Calculated properties

rhombohedral LiMoN2 (space group R3m, No. 160)
functional: PBE
total magnetic moment per atom: 0.00 μB per atom

orthorhombic SiOF2 (space group Cmcm, No. 63)
functional: r2SCAN+rVV10
mean atomic volume: 12.8 Å^3/atom

monoclinic NaBBr4 (space group P21/m, No. 11)
functional: r2SCAN+rVV10
mean atomic volume: 28.5 Å^3/atom

AlB2-type VB2 (space group P6/mmm)
functional: r2SCAN
r2SCAN resistivity of a square wire of width 8 nm at room temperature: 13.8 micro-ohm cm

rhombohedral RbNa2AlH6 (space group R3, No. 146)
functional: PBEsol
formation energy: -0.21 eV atom⁻¹

tetragonal NaCu4P2 (space group P42/mnm, No. 136)
functional: r2SCAN
modulus of rigidity: 52 GPa
Young's modulus of elasticity: 134 GPa

YPdIn (space group P-62m)
functional: anisotropic Eliashberg theory in r2SCAN
anisotropic Eliashberg Tc (r2SCAN): 4.1 K

orthorhombic RbKPtTe2 (space group Imm2, No. 44)
functional: r2SCAN+rVV10
formation energy: -0.94 eV atom⁻¹

rhombohedral TlMg2SbTe4 (space group R-3m, No. 166)
functional: r2SCAN, of the electrons alone, at long wavelengths
birefringence δ: 0.259
real part of the refractive index: 3.939

Ag2GeBr6 (space group C2/m)
functional: r2SCAN+rVV10 with independent particles and r2SCAN+rVV10's gap, where absorption reaches 1 per μm
remark: by direct transitions alone, 0.43 eV above the indirect gap
threshold energy hν for an absorption coefficient of 1 per micron: 1.07 eV

cubic LiIr2Ga (space group Fm-3m, No. 225)
functional: PBE
mass density: 14.47 g/cm³
energy above the convex hull of competing phases: 37 meV per atom
cohesive energy (E_coh): 5.02 eV atom⁻¹
density of states at the Fermi level: 0.82 per eV per atom

cubic Sn3SeS2 (space group P213, No. 198)
functional: r2SCAN
mass density: 4.92 g/cm³
energy above the convex hull of competing phases: 41 meV per atom
cohesive energy (E_coh): 3.47 eV atom⁻¹

hexagonal Hf2S (space group P63/mmc, No. 194)
functional: r2SCAN
formation energy: -1.05 eV atom⁻¹

YbAg2Si2 (space group I4/mmm)
functional: PBEsol, Reuss's bound at 300 K
BR (300 K, PBEsol): 92 GPa

monoclinic AlB2C (space group C2/m, No. 12), treated as non-magnetic
functional: r2SCAN
mean atomic volume: 8.8 Å^3/atom

tetragonal Sn2Nb2O7 (space group I41, No. 80)
functional: r2SCAN with independent particles and HSE06's gap, at long wavelengths
zero-frequency birefringence at the independent-particle level: 0.080
zero-frequency IPA refractive index n(0): 2.60

RbBiTe2 (space group R-3m)
functional: r2SCAN
optical permittivity ε_opt: 9.95

trigonal WRu2B5 (space group P-3m1, No. 164)
functional: r2SCAN
mass density: 9.70 g/cm³
energy above the convex hull of competing phases: 24 meV per atom
cohesive energy (E_coh): 6.78 eV atom⁻¹
density of states at the Fermi level: 0.30 per eV per atom

chalcopyrite LiInTe2 (space group I-42d, No. 122)
functional: at 0 K, r2SCAN+rVV10
maximum rij^S: 6.13 pm/V
maximum clamped electro-optic figure of merit n³r: 99.1 pm/V
clamped n³r/ε in the optimal direction (ε parallel to the applied field): 10.80 pm/V

SrCaTiO4 (space group I4mm)
functional: r2SCAN
effective mass of electrons: 0.67 m0

BaPbCl4 (space group P4/mmm)
functional: a learned potential, harmonic, on a structure that the potential relaxed and DFT didn't
wavenumber of the lowest-lying q = 0 optical phonon computed with an ML potential (negative for an unstable mode): 14 cm^-1
ML-potential frequency of the top Gamma-point phonon excluding the LO shift: 210 cm^-1
MLIP-predicted frequency of the softest cell-doubling mode (negative for an unstable mode): 8 cm^-1
wavenumber of the largest imaginary mode from a machine-learned force field (written as negative, 0 if absent): 0 cm^-1
upper limit of the phonon spectrum predicted by an ML potential: 222 cm^-1
average phonon frequency from a machine-learning interatomic potential: 118 cm^-1

cubic Ti2MoFe (space group Fm-3m, No. 225)
functional: r2SCAN
mean atomic volume: 14.6 Å^3/atom

trigonal SrBeAsH (space group P3m1, No. 156)
functional: HSE06
total magnetic moment per atom: 0.00 μB per atom

cubic BeWO4 (space group F-43m, No. 216)
functional: r2SCAN
optical permittivity ε_opt: 2.35
minimum optical phonon frequency at q = 0: 23 cm^-1
maximum phonon frequency ω_max at Γ (with NAC): 1096 cm^-1

tetragonal ScZrN2 (space group P4/mmm, No. 123)
functional: r2SCAN
formation energy: -2.10 eV atom⁻¹

rhombohedral MgGa2As2S4 (space group R-3m, No. 166)
functional: optB86b-vdW
total magnetic moment per atom: 0.00 μB per atom

wolframite-type GaTaO4 (space group P2/c, No. 13), temperature: 300
functional: Boltzmann equation in PET-MAD, on a structure that the potential relaxed and DFT didn't
off-diagonal share of the lattice thermal conductivity at room temperature in an MLIP-based BTE calculation: 5 %
fraction of the scattering of heat-carrying phonons arising from four-phonon (4ph) processes at room temperature in a Boltzmann transport calculation with a machine learning interatomic potential (MLIP): 4 %
cutoff MFP giving half of the total lattice thermal conductivity at room temperature by the BTE with a machine-learned force field: 32.7 nm

rhombohedral Bi2ScInO6 (space group R3, No. 146)
functional: r2SCAN
low-frequency dielectric constant: 34.0

CuPO2F2 (space group Cmcm)
functional: an optimally tuned hybrid (PBE-based)
tuned amount of Fock exchange in the short range: 34.5 %
Wannier function spread (tuning orbital): 1.43 Å²

hexagonal LiMgHg (space group P63/mmc, No. 194)
functional: r2SCAN
hyperbolic bandwidth: 0.00 eV
metric chroma (C*): 4
lightness L*: 93
a* (+ red, − green): -1
b* value: 3
minimum principal-axis plasma energy ħω_p,min: 6.87 eV

hexagonal BaHg2 (space group P6/mmm, No. 191)
functional: r2SCAN
calculated band-gap energy: 0.00 eV

Rb2VOF5 (space group I4mm)
functional: an independent-particle absorption spectrum (r2SCAN, shifted to HSE06's gap)
remark: by direct transitions alone, 0.63 eV above the indirect gap
threshold energy hν for an absorption coefficient of 1 per micron: 5.57 eV